First-principles data

SrLaAg₁₀ intermetallic (Pmmm)
functional: r2SCAN
plasma frequency: 4.56 eV
root mean square (RMS) electron velocity on the Fermi surface: 5.91 ×10⁵ m/s
product of electrical resistivity ρ and carrier mean free path λ: 15.9 ×10⁻¹⁶ Ω m²
smallest principal plasma frequency: 3.36 eV
max. plasma freq.: 6.17 eV
electrical resistivity times electron mean free path (ρ·λ) for transport along the best axis: 9.93 ×10⁻¹⁶ Ω m²

NbWZn4 (F-43m)
functional: r2SCAN
dip position in the reflection spectrum: 620 nm
reflectance at the dip: 49 %

gold antimonide Au₃Sb (Cmcm)
functional: r2SCAN
hyperbolic bandwidth: 0.00 eV
mean imaginary part of the interband dielectric function from 800 to 2500 nm: 50

Sc₅Ni₄Au intermetallic (P4/mmm)
functional: r2SCAN
remark: metallic, and in good metals electrons carry most of the heat
Pugh ratio (K/G): 2.67
longitudinal sound velocity: 5.12 km s⁻¹
transverse speed of sound: 2.56 km s⁻¹
average acoustic velocity: 2.87 km s⁻¹
Debye characteristic temperature: 337 K
κ_min: 0.88 W/m·K

CaSbF5 (P21/c)
functional: r2SCAN shifted to the HSE06 gap
direct absorption onset at α = 1 μm⁻¹: 6.22 eV
calculated onset–gap separation (E_onset − E_gap): 0.44 eV
direct absorption onset at α = 10 μm⁻¹: 6.53 eV
α_direct at λ = 589 nm: 0.00 per μm
maximum theoretical PV efficiency for a 0.5-micrometer-thick absorber (direct absorption only): 0.0 %

CsAcHgS3 (P21/m)
functional: r2SCAN+rVV10
electric field gradient (EFG) Vzz at cesium nuclei: -2.61 ×10²¹ V/m²
asymmetry parameter of the electric field gradient at Cs: 0.11
size of the Cs NMR quadrupolar coupling CQ: 0.216 MHz
highest-frequency Cs NQR line: 0.046 MHz
electric field gradient (EFG) Vzz at actinium nuclei: 15.5 ×10²¹ V/m²
asymmetry parameter of the electric field gradient at Ac: 0.71

potassium cerium tantalum oxide K₃CeTa₂O₉ (P3̄m1)
functional: r2SCAN
ρλ along the worst axis: 54.2 ×10⁻¹⁶ Ω m²
transport spin polarisation: -100 %

lanthanum tin antimonide La₂SnSb (Cmcm)
functional: r2SCAN+rVV10
unscreened plasma energy of the conduction electrons: 2.06 eV
lowest of the three principal unscreened plasma energies: 1.68 eV
lowest plasmon energy ħω_pl: 13.17 eV
total solar absorptance of an opaque surface: 58 %
visible transmittance T_vis at a film thickness of 10 nm: 34 %
hyperbolic bandwidth: 0.00 eV